[SevenNet-l3i5 (machine-learned potential)] MoZrN₂ in Pmma: total energy with respect to the P3̄m1 configuration with 25% unlike-atom pairs = -67.35 meV/atom
[PBE+D3(BJ)] Hf₂SSe₃ in P3̄m1, P-3m1 order with 12% unlike pairs: total energy with respect to the P3̄m1 configuration with 25% unlike-atom pairs = -0.295 meV/atom